Simulation summary

At the harmonic transition-state theory on optB88-vdW//rev-vdW-DF2 level, the reaction Ti(CH3)Cl3* + SiCl3* → Ti(CH3)Cl2* + SiCl4* on Si-terminated C54-TiSi2(111) (remark: the same calculation in rev-vdW-DF2 missed its lab check on barriers; only an estimate, as no saddle converged) shows a log10 of the forward rate constant in s⁻¹ at 200 °C, per site at unit coverages of -1.8, a log10 of the forward rate constant in s⁻¹ at 300 °C, per site at unit coverages of 0.6 and a log10 of the forward rate constant in s⁻¹ at 400 °C, per site at unit coverages of 2.4. According to rev-vdW-DF2, the (101) surface of MoSi2 (I4/mmm) (outer planes as cut: Si/Mo/Si/Si at depths of 0.0/1.0/2.0/3.0 Å, axes: 3.2 × 3.2 × 7.9 Å) (remark: not checked against measurements) has an electron work function of 5.2 eV. Experiment gives MoSi2 (I4/mmm) a work function of 4.5 eV. At the B3LYP-D4/C-PCM level, the breaking of the silicon–oxygen bond of Si(OH)2F-OSi(OH)3, a cluster mimicking SiO2, by the F⁻ anion with the NH4⁺ cation in water (with 3 extra water molecules treated explicitly, 1 mol L⁻¹ preassembled etchant, via an associative pathway) (remark: this method missed its lab check) shows a free energy rise between the two structures that determine the ωB97M-V barrier (25 °C) of 49.9 kJ/mol. According to PBEsol ΔSCF on r2SCAN+rVV10 geometries, a surface Ni atom (bonded to 6 Al and 4 Ni, and to O of the adsorbate; 0.2 Å below the adsorbate-free surface's top heavy atom) beside reacted Cr(CO)6 (split into C5CrO5 (on Al and Ni) and CO (on Ni)) on clean NiAl(110) (adsorbate coverage of 1.08 per nm²) (remark: its lab check passed, but had no case like this; other products may be lower) has a Ni 2p3/2 core-electron binding energy (CEBE) from EF on a scale anchored to one measured line of 852.35 eV and a Ni 2p3/2 binding energy shift relative to the substrate peak of -0.52 eV. According to PBEsol + Boltzmann transport with a constant relaxation time, rock-salt ZrN (DFT-r2SCAN optimised crystal structure) (remark: the same calculation in r2SCAN missed its lab check on Hall coefficients for a constant mean free path) has an ordinary low-field Hall coefficient RH at 295 K (negative for electrons) of -1.26 ×10⁻¹⁰ m³/C. According to RPBE//rev-vdW-DF2, SiCl4 adsorbed on Si-terminated NiSi2(111) precovered with 2.6 Me-amd per nm² (1.54 nm² cell, Me-amd: N,N'-dimethylacetamidinate) (remark: the same calculation in rev-vdW-DF2 missed its lab check on clean surfaces; the clean surface's cell may differ in width) has a change in adsorption energy relative to the clean surface (positive = weaker binding) of 0.80 eV. At the HSE06 level, interstitial fluorine in amorphous indium gallium zinc oxide (In:Ga:Zn = 1:1:4) (site of a three-coordinate fluoride anion at charge -1, F bound to two Zn atoms at 2.07 and 2.48 Å and one In at 2.16 Å, Fermi energy at the conduction band edge, with respect to ½F2) (remark: a learned potential made the glass; not checked against measurements; one site in one model) shows a formation energy at charge -1 of -3.41 eV. According to harmonic transition-state theory on RPBE//rev-vdW-DF2, acac* + CH3OH* → Hacac* + CH3O* on Mo(111) (Hacac: acetylacetone (enol), acac: acetylacetonate) (remark: the saddle has no imaginary mode on a rigid slab) has a log10 of the forward rate constant in s⁻¹ at 200 °C, per site at unit coverages of 10.4, a log10 of the forward rate constant in s⁻¹ at 300 °C, per site at unit coverages of 10.7, a log10 of the forward rate constant in s⁻¹ at 400 °C, per site at unit coverages of 10.9 and a log10 of the backward rate constant in site⁻¹ s⁻¹ at 300 °C and unit coverages of 12.4. At the r2SCAN+rVV10 level, a C atom (bonded to H, N and C; one of 2 alike) of intact adsorbed pyridine on pristine α-Al2O3(0001) (adsorbate coverage of 0.73 per nm²) shows a C-H bond distance of 1.09 Å, a C-N bond distance of 1.34 Å, a bond length d(C-C) of 1.38 Å and a vertical offset Δz from the highest non-H atom of the pre-adsorption surface of 2.8 Å. At the PBE0-D3(BJ)/SMD//B3LYP-D4 level, the aqueous cleavage of the Si-O bond of Si(OH)3-OH by two HF (3 further explicit waters, etchant at 1 mol/L, its parts already together, associative path) (remark: this method missed its lab check) shows a ΔG of the reactant complex vs. separated reactants (25 °C) of 19.7 kJ/mol, a Gibbs energy of activation for TS1 measured from the separated reactants (Si-F formation and H transfer, 25 °C) of 58.3 kJ/mol, a relative free energy ΔG of the adduct IM1 at 25 °C (separated reactants taken as zero) of 31.4 kJ/mol, a ΔG‡ of TS2 (3 H transfers) measured from the separated reactants at 25 °C of 35.6 kJ/mol, a Gibbs free energy change from the separated reactants to the second intermediate, an adduct, at 25 °C of 24.9 kJ/mol and a ΔG‡ for Si-O bond cleavage via TS3 measured from the separated reactants at 25 °C of 31.8 kJ/mol. At the transition-state theory on optB88-vdW//r2SCAN+rVV10 level, the reaction Si-H* + Si2Cl6 → Si-Si(SiCl3)Cl2* + HCl on H-terminated Si(100)-(2×1), one H per surface dimer atom (1.18 nm² surface unit cell, gas-phase pressure of 10 Pa) (remark: r2SCAN+rVV10 missed its lab check on sticking probabilities; with estimated vibrations) shows a base-10 logarithm of the per-site net rate in s⁻¹ at 150 °C, assuming no competing reactions of -14.5, a base-10 logarithm of the per-site net rate in s⁻¹ at 250 °C, assuming no competing reactions of -11.9, a base-10 logarithm of the per-site net rate in s⁻¹ at 350 °C, assuming no competing reactions of -10.0 and a base-10 logarithm of the per-site net rate in s⁻¹ at 450 °C, assuming no competing reactions of -8.7. According to r2SCAN+rVV10, a substrate-free ZrO2 film 4 cation layers thick, cut parallel to the (110) plane of the tetragonal P42/nmc crystal (Miller indices referred to a 3.6 × 3.6 × 5.2 Å cell, clean surface, symmetry-constrained) (remark: the same calculation in HSE06 missed its lab check; keeps its phase only while its symmetry is held; the k-mesh can miss a band edge) has a bulk-referenced ionization potential (average of the two surfaces) of 8.17 eV. At the rev-vdW-DF2 level, orthorhombic WO2Cl2 (Pmc2_1) (remark: not checked against measurements; has imaginary modes) shows a formation energy per atom (from solid W and O₂ gas and Cl₂ gas) of -1.7 eV per atom. At the HSE06-D3(BJ)//r2SCAN+rVV10 level, tetrakis(dimethylamido)zirconium adsorbed on amorphous SiO2 with 4.1 OH per 100 Å² of surface (simulation cell cross-section 1.45 nm²) (remark: not checked against measurements; one patch of a glass that a learned potential made; the slab has a lower form) shows an adsorption energy of the intact molecule, negative when bound of -1.42 eV. At the r2SCAN+rVV10 level, Ni_2/1T-SnS2 (monolayer) (energetically lowest form found, including reactive binding to the surface) (remark: this method missed its lab check; an atom lies within the surface; it reacts with the surface, and a lower structure may well be missing) shows an average adatom–adatom binding energy per atom of the cluster, isolated-adatom reference (positive = attractive) of -0.18 eV, a ΔE per atom relative to bulk metal of 0.66 eV and an Eb = (E_slab + n E_atom − E_cluster/slab)/n of 4.19 eV. At the PBEsol ΔSCF on r2SCAN geometries level, substitutional O on the N site (O_N) in hexagonal BN (at the measured lattice, charge +1, atom: B with 2 N at 1.41 Å and 1 O at 1.49 Å, 1.5 Å from the defect) (remark: such values missed their lab check, which had only other elements) shows a B 1s XPS chemical shift relative to the defect-free host of 2.43 eV. At the HSE06 level, substitutional Ge on the N site (Ge_N) in wurtzite GaN (P6_3mc) (most favourable atomic arrangement for each defect charge) (remark: not checked against measurements) shows a trap level Et − Ev (0/1+) of 1.38 eV, a pressure dependence of the (+1/0) level above EV, d(ET − EV)/dP of 2 meV/GPa and a pressure coefficient of the depth of the (+1/0) charge transition level below the conduction band edge of 36 meV/GPa. According to HSE06 on r2SCAN geometries, a Ga atom (bonded to 5 O; 3.58 Å from the defect) at an O vacancy (charge 0; the missing O was bonded to 3 In; nearest metals In at 1.7 Å, In at 2.1 Å, In at 2.4 Å, Ga at 2.9 Å and Ga at 3.5 Å) in amorphous InGaZnO4 (cooled at 3 K/ps) (remark: such values missed their lab check; a learned potential made the glass; the sign means little, as η is near 1) has a C_Q (e²qQ/h) of ⁷¹Ga of 7.6 MHz. According to HSE06, substitutional defect Pd_S in an unsupported 2H-WS2 sheet one monolayer thick (remark: a charge is only barely stable; such values missed their lab check) has a trap level Et − Ev (1-/0) of 2.36 eV, a trap depth Ec − Et (1-/0) of 0.01 eV and a vacuum-aligned ε(0/-1) of -3.76 eV. According to r2SCAN, an O atom (bonded to 1 In and 2 Ga at 1.83 to 2.19 Å) in amorphous indium gallium zinc oxide with an atomic ratio of In:Ga:Zn = 2:2:1 (defect-free, melt-quenched sample 6) (remark: such values missed their lab check; a learned potential made the glass; the sign means little, as η is near 1) has an electric quadrupole coupling constant C_Q of the O-17 nucleus of -2.48 MHz and an electric field gradient asymmetry parameter of 0.98. At the RPBE level, an Ni monomer at an A step, the kind with square microfacets, on Ni(111) (remark: the same calculation in r2SCAN+rVV10 missed its lab check on barriers) shows a terrace hopping barrier, upper terrace of 0.096 eV, a hop barrier for an adatom attached at the step's foot, moving along the step of 0.413 eV, an interlayer hopping barrier Ea, upper step edge → lower terrace of 0.578 eV, an Ehrlich–Schwoebel barrier for hopping (step-descent saddle energy minus terrace saddle energy) of 0.478 eV, an energy barrier for an adatom at the upper step edge to descend by exchange with a step-edge atom of 0.406 eV and an Ehrlich–Schwoebel barrier for exchange (step-descent saddle energy minus terrace saddle energy) of 0.307 eV. According to transition-state theory on r2SCAN+rVV10, the reaction S-S + HF → S-F + H-S of one molecule with one S-S bond in amorphous GeS2 (at one 2.05 Å bond picked for a low transition state and as typical, with the attacked S bonded to 1 S and 1 Ge, and the leaving S to 1 S and 1 Ge at an angle of 100° to the bond) (remark: not checked against measurements; a learned potential made the glass; other bonds change too; the highest of 2 saddles; a higher saddle may lie on the way; no tunnelling or back reaction) has a decadic logarithm of the kinetic prefactor in s⁻¹ with the zero-point vibrational term at 25 °C of 13.1, a common logarithm of the rate constant in s⁻¹ at T = 400 °C, given a molecule neighboring the bond of -5.6, a common logarithm of the rate per bond in s⁻¹ at sorption equilibrium with 1 bar of gas at 400 °C of -9.1, a decadic logarithm of the kinetic prefactor in s⁻¹ with the zero-point vibrational term at 400 °C of 12.5, a common logarithm of the rate constant in s⁻¹ at T = 900 °C, given a molecule neighboring the bond of 1.9 and a common logarithm of the rate per bond in s⁻¹ at sorption equilibrium with 1 bar of gas at 900 °C of -2.6. According to RPBE, Cl on Al's site in Al8Mo3 (C2/m) (the 4i Al site whose nearest neighbor is Al at 2.65 Å, cell with β = 101°) (remark: not checked against measurements) has a formation energy above that of the most favorable Cl site, at the Al-rich extreme where the formation energy of a native defect falls to zero of 2.94 eV, a formation energy above that of the most favorable Cl site, at the Mo-rich extreme where the formation energy of a native defect falls to zero of 0.58 eV and a relative formation energy of Cl (most stable site = 0) at chemical potentials midway between the two limits of 1.31 eV. According to RPBE + transition-state theory with r2SCAN vibrations, tetragonal Zr2Si (I4/mcm) (0.2 at.% Zr-rich) (remark: the same calculation in r2SCAN missed its lab check on diffusion in compounds; a lower path may exist) has an Arrhenius activation energy of the c-axis mass-transport diffusion coefficient of Si (not the tracer coefficient) at 300 °C of 1.78 eV, a log₁₀(Dc / cm² s⁻¹) for net Si transport at 100 °C (non-tracer) of -27.3, a log₁₀(Dc / cm² s⁻¹) for net Si transport at 300 °C (non-tracer) of -18.8 and a log₁₀(Dc / cm² s⁻¹) for net Si transport at 400 °C (non-tracer) of -16.5.